Compound; Symmetry; Theory; Result
Mn2Se3S; P-3m1; HSE06 hybrid DFT; calculated layer band gap 0.00 eV
Bi2 Te3; R3m; r2SCAN+rVV10; "calculated layer band gap 1.17 eV; calculated layer least direct gap 1.52 eV; calculated layer band gap with spin-orbit coupling 0.26 eV"
CuC5N2H5I; P-1; HSE06 hybrid DFT; calculated layer band gap 1.29 eV
AgBiP2Se6; R-3; HSE06 hybrid DFT; calculated layer band gap 2.35 eV